First-principles data

A neutral P-on-Ga antisite (next to 3 As and 1 P) in InGa5P3As3 [Pmm2] (24-atom cell) was studied in r²SCAN, where its average displacement of first-nearest-neighbor atoms away from the defect site equals 0.018 Å and its maximum atomic displacement in the host lattice equals 0.143 Å. A neutral N vacancy (5-fold site) in LaTaN2O [Pmc21] (40-atom cell) was studied in r²SCAN, where its average displacement of first-nearest-neighbor atoms away from the defect site equals 0.083 Å and its maximum atomic displacement in the host lattice equals 0.276 Å. Within r²SCAN, the neutral cesium vacancy (VCs) in CsZnAs [P-6m2] (36-atom supercell) is found to have an average displacement of first-nearest-neighbor atoms away from the defect site of -0.026 Å and a maximum atomic displacement in the host lattice of 0.187 Å. The neutral copper vacancy (VCu) in Pd6CuGa [P4/mmm] (32-atom supercell) was studied in r²SCAN, where its average displacement of first-nearest-neighbor atoms away from the defect site equals -0.006 Å and its maximum atomic displacement in the host lattice equals 0.015 Å. The neutral tin vacancy (VSn) (6-fold site) in MgZnSnO4 [Cm] (28-atom supercell) was studied in r²SCAN, where its average displacement of first-nearest-neighbor atoms away from the defect site equals 0.137 Å and its maximum atomic displacement in the host lattice equals 0.225 Å. Within r²SCAN, neutral zirconium on the barium site (ZrBa) in Ba2ZrRuO6 [Fm-3m] (30-atom supercell) is found to have an average displacement of first-nearest-neighbor atoms away from the defect site of -0.089 Å and a maximum atomic displacement in the host lattice of 0.656 Å. The neutral vanadium vacancy (Vac_V) in VFe4Al3 [P4/mmm] (32-atom supercell) was studied in r²SCAN (remark: doubtful), where its average displacement of first-nearest-neighbor atoms away from the defect site equals -0.057 Å and its maximum atomic displacement in the host lattice equals 0.106 Å. Neutral copper on the palladium site (CuPd) in Sc4Pt2PdCu [R-3m] (32-atom supercell) was studied in r²SCAN, where its average displacement of first-nearest-neighbor atoms away from the defect site equals -0.015 Å and its maximum atomic displacement in the host lattice equals 0.018 Å. The neutral indium vacancy (VIn) (site 2 of 2) in KYIn2I6 [R3] (30-atom supercell) was studied in HSE, where its average displacement of first-nearest-neighbor atoms away from the defect site equals 0.074 Å and its maximum atomic displacement in the host lattice equals 0.933 Å. Neutral cesium on the strontium site (CsSr) in Cs2Sr2AsSb [P4mm] (24-atom supercell) was studied in r²SCAN, where its average displacement of first-nearest-neighbor atoms away from the defect site equals 0.238 Å and its maximum atomic displacement in the host lattice equals 0.378 Å. Neutral magnesium on the cobalt site (MgCo) (4-fold site) in MgCo6SbAs3 [P-6m2] (33-atom supercell) was studied in r²SCAN, where its average displacement of first-nearest-neighbor atoms away from the defect site equals 0.180 Å and its maximum atomic displacement in the host lattice equals 0.201 Å. Within r²SCAN, neutral aluminum on the antimony site (AlSb) in InAlPSb [P3m1] (36-atom supercell) is found to have an average displacement of first-nearest-neighbor atoms away from the defect site of -0.137 Å and a maximum atomic displacement in the host lattice of 0.257 Å. The neutral zinc vacancy (VZn) in MnZnTi2O6 [R3] (40-atom supercell) was studied in r²SCAN, where its average displacement of first-nearest-neighbor atoms away from the defect site equals 0.164 Å and its maximum atomic displacement in the host lattice equals 0.207 Å. Within HSE, a neutral Ga vacancy in GaPOS3 [P1] (36-atom cell) is found to have an average displacement of first-nearest-neighbor atoms away from the defect site of 0.266 Å and a maximum atomic displacement in the host lattice of 1.105 Å. Within r²SCAN, the neutral tin vacancy (VSn) (site 1 of 2) in ScPd12Sn3 [P4/mmm] (32-atom supercell) is found to have an average displacement of first-nearest-neighbor atoms away from the defect site of -0.021 Å and a maximum atomic displacement in the host lattice of 0.083 Å. A neutral Sn vacancy (next to 3 S and 3 Se) in TiSn3S6Se2 [P-3m1] (36-atom cell) was studied in r2SCAN+D3(BJ), where its average displacement of first-nearest-neighbor atoms away from the defect site equals -0.205 Å and its maximum atomic displacement in the host lattice equals 2.687 Å. Within r²SCAN, neutral nickel on the palladium site (NiPd) in PdNiIn2 [Fm-3m] (32-atom supercell) is found to have an average displacement of first-nearest-neighbor atoms away from the defect site of -0.053 Å and a maximum atomic displacement in the host lattice of 0.053 Å. The neutral vanadium vacancy (Vac_V) in Ti3V2C5 [C2/m] (30-atom supercell) was studied in r²SCAN, where its average displacement of first-nearest-neighbor atoms away from the defect site equals 0.085 Å and its maximum atomic displacement in the host lattice equals 0.118 Å. The neutral iodine vacancy (VI) (site 1 of 2) in NaIn2BiI6 [R3] (30-atom supercell) was studied in HSE, where its average displacement of first-nearest-neighbor atoms away from the defect site equals 0.063 Å and its maximum atomic displacement in the host lattice equals 0.357 Å. The neutral silver vacancy (VAg) in KAgCl3 [C2/c] (30-atom supercell) was studied in r²SCAN, where its average displacement of first-nearest-neighbor atoms away from the defect site equals 0.035 Å and its maximum atomic displacement in the host lattice equals 0.550 Å. Within r²SCAN, the neutral tantalum vacancy (VTa) in Ta2NbRu [Fm-3m] (32-atom supercell) is found to have an average displacement of first-nearest-neighbor atoms away from the defect site of -0.060 Å and a maximum atomic displacement in the host lattice of 0.203 Å. Neutral niobium on the vanadium site (Nb_V) (site 1 of 4) in ZrNb3V8 [P3m1] (36-atom supercell) was studied in r²SCAN, where its average displacement of first-nearest-neighbor atoms away from the defect site equals 0.062 Å and its maximum atomic displacement in the host lattice equals 0.073 Å. Within r²SCAN, a neutral Nb vacancy in Ta2NbIr [P42/mmc] (32-atom cell) is found to have an average displacement of first-nearest-neighbor atoms away from the defect site of -0.030 Å and a maximum atomic displacement in the host lattice of 0.158 Å. The neutral gold vacancy (VAu) (site 2 of 2) in Sr2Au6AgZn [C2/m] (30-atom supercell) was studied in r²SCAN, where its average displacement of first-nearest-neighbor atoms away from the defect site equals -0.087 Å and its maximum atomic displacement in the host lattice equals 0.200 Å. Neutral cadmium on the mercury site (CdHg) (next to 3 S and 1 Te) in Cd2Hg2S3Te [Pm] (32-atom supercell) was studied in r²SCAN, where its average displacement of first-nearest-neighbor atoms away from the defect site equals -0.023 Å and its maximum atomic displacement in the host lattice equals 0.053 Å. Within r²SCAN, the neutral aluminum vacancy (VAl) in BaLaAl2Ge2 [P-3m1] (54-atom supercell) is found to have an average displacement of first-nearest-neighbor atoms away from the defect site of -0.083 Å. The neutral hafnium vacancy (VHf) (site 1 of 2) in Hf3ZrNb2N6 [P-6m2] (48-atom supercell) was studied in r²SCAN, where its average displacement of first-nearest-neighbor atoms away from the defect site equals 0.074 Å and its maximum atomic displacement in the host lattice equals 0.081 Å. Neutral indium on the gallium site (InGa) in Zr2InGa2 [P4/mbm] (30-atom supercell) was studied in r²SCAN, where its average displacement of first-nearest-neighbor atoms away from the defect site equals 0.062 Å and its maximum atomic displacement in the host lattice equals 0.104 Å. Within GGA-PBEsol, the neutral oxygen vacancy (VO) (next to 1 Mn, 3 Na and 2 Sn) in Na2MnSnO4 [P2/m] (32-atom supercell) is found to have an average displacement of first-nearest-neighbor atoms away from the defect site of 0.018 Å and a maximum atomic displacement in the host lattice of 0.295 Å. A neutral N vacancy (site 1 of 3) in AlB3N3As [Pm] (32-atom cell) was studied in r²SCAN (remark: doubtful: the result may have an error that comes from the set-up or the analysis), where its average displacement of first-nearest-neighbor atoms away from the defect site equals -0.150 Å. Within r²SCAN, the neutral oxygen vacancy (VO) (next to 2 Ga and 1 Sb) in MnGa2SbO8 [Cmmm] (24-atom supercell) is found to have an average displacement of first-nearest-neighbor atoms away from the defect site of 0.271 Å and a maximum atomic displacement in the host lattice of 0.357 Å. Within r²SCAN, the neutral carbon vacancy (VC) in Mn4AuC2As [P-6m2] (32-atom supercell) is found to have an average displacement of first-nearest-neighbor atoms away from the defect site of 0.057 Å and a maximum atomic displacement in the host lattice of 0.068 Å.